Calculations on a substitutional magnesium impurity at the tin site in rutile SnO2 (charge 0, spin 1, about C2v symmetry, nucleus: Sn with 6 O at 2.05 to 2.08 Å, 4.82 Å from the atom with the most spin, mean of 4 alike) with DFT-HSE06 (remark: the isotropic part lacks core polarization) yield a Fermi contact term of the ¹¹⁹Sn hyperfine interaction of 6.73 MHz and an anisotropic part (A∥ − a)/2 of the ¹¹⁹Sn hyperfine interaction of -0.38 MHz.